{"compound": "ZnCdIn4O8", "space_group": "F-43m", "method": "DFT (r2SCAN)", "remark": "doubtful: it includes the strain energy of another functional's geometry", "ΔHf [eV atom⁻¹]": -1.73}
{"compound": "HfZrSi2O8", "space_group": "I-4m2", "method": "RPBE", "V/N [Å3/atom]": 11.3}
{"compound": "ordered Cd0.5Zn0.5Te", "space_group": "Cm", "system": "(010) face, 8.8 Å film", "method": "DFT (PBEsol)", "electron affinity [eV]": 3.63}
{"compound": "ZnPbNP", "space_group": "P3m1", "method": "SevenNet-l3i5 (machine-learned potential)", "ΔHf [eV atom⁻¹]": 0.33}
{"compound": "nickel monoaluminide", "space_group": "R-3m", "system": "Mn(Ni), 1 in 16", "method": "DFT (PBE)", "substitution energy E_sub [eV]": 0.72}
{"compound": "SrPd2As2", "space_group": "I4/mmm", "system": "(100) face, 8.7 Å film", "method": "optB88-vdW", "vacuum work function [eV]": 4.07}
{"compound": "C14 Laves phase BaMg2", "system": "(10-10) face, 11.2 Å film", "method": "AM05", "vacuum work function [eV]": 1.20}
{"compound": "ordered Ga0.8Al0.2As", "space_group": "R3m", "system": "Fe(Ga) (site 3 of 4), 1 in 12", "method": "DFT (PBEsol)", "a-axis lattice constant [Å]": 4.012, "c [Å]": 49.20, "average distance from the impurity site to the 4 nearest atoms [Å]": 2.373, "relative change in volume per atom [%]": -0.690}
{"compound": "Ti4SnGeO12", "space_group": "C222", "method": "hybrid DFT (HSE06)", "computed bandgap energy [eV]": 5.19}
{"compound": "ScInAlN3", "space_group": "P3m1", "system": "neutral V(Sc), 24-atom cell, from the pure elements", "method": "DFT (PBE)", "remark": "doubtful: it includes the strain energy of another functional's geometry", "E_f [eV]": 8.42}
{"compound": "PdPtSn8", "space_group": "C222", "system": "(100) surface, 9.6 Å film", "method": "DFT (r2SCAN)", "density of states N(E) averaged over approximately EF ± 0.2 eV [states/eV per atom]": 0.396}
{"compound": "Zn6SeSTe4", "space_group": "C222", "method": "DFT (PBE)", "remark": "doubtful", "ε∞ (isotropic average)": 8.485, "n_avg (long-wavelength limit, mean over directions)": 2.913}
{"compound": "Ag2NiSn", "system": "(100)-cut slab, about 9 Å thick (on the ordered crystal's own axes), with Cu for the outermost Ni", "method": "DFT (r2SCAN)", "vacuum work function [eV]": 4.65}
{"compound": "W2MoGe2Si4", "space_group": "Fmm2", "system": "(100) face, 9.2 Å film", "method": "DFT (r2SCAN)", "density of states N(E) averaged over approximately EF ± 0.2 eV [states/eV per atom]": 0.515}
{"compound": "PtAsF", "space_group": "P3m1", "system": "nanosheet, 1 layer", "method": "r²SCAN+rVV10", "remark": "doubtful", "ionization energy [eV]": 6.35}
{"compound": "ScZrGa2Ge2", "space_group": "Amm2", "system": "(010) face, 7.7 Å film", "method": "DFT (r2SCAN)", "vacuum work function [eV]": 4.11}
{"compound": "Si3GeSn2", "space_group": "P3m1", "method": "DFT (PBE)", "remark": "doubtful", "C44 [GPa]": 34.83, "Hill-averaged Poisson ratio": 0.226, "HV (empirical estimate) [GPa]": 6.002, "longitudinal sound speed in the polycrystalline material [km/s]": 5.159, "speed of sound (shear waves, polycrystal) [km/s]": 3.071, "elastic Debye temperature θD [K]": 342.1}
{"compound": "SrIr2", "space_group": "Fd-3m", "method": "DFT (r2SCAN)", "a-axis lattice constant [Å]": 7.711, "measured": "a = 7.7 Å (C15)"}
{"compound": "NbP", "space_group": "I41md", "system": "(110) surface, 4.7 Å film", "method": "revPBE", "remark": "doubtful: it includes the strain energy of another functional's geometry", "specific surface energy [J/m^2]": 1.83}
{"compound": "CsZnBr3", "space_group": "P6_3/mmc", "method": "DFT (PBEsol)", "V/N [Å3/atom]": 30.8}
{"compound": "PdCoO2 delafossite", "system": "P(O), 1 in 14", "method": "DFT (PBE)", "density of states N(E) averaged over approximately EF ± 0.4 eV [states/eV per atom]": 0.518}
{"compound": "Ti2GaSi", "system": "(010) film, about 10 Å thick (on the ordered crystal's own axes), with Al for the outermost Ga", "method": "DFT (PBE)", "computed bandgap energy [eV]": 0.00}
{"compound": "aluminum orthoniobate", "space_group": "Pnc2", "system": "(010) face, 11.5 Å film", "method": "DFT-LDA", "computed lowest direct band-gap energy E_dir [eV]": 2.942}
{"compound": "In2Ga3As5", "space_group": "R3m", "method": "DFT (PBEsol)", "V/N [Å3/atom]": 24.9}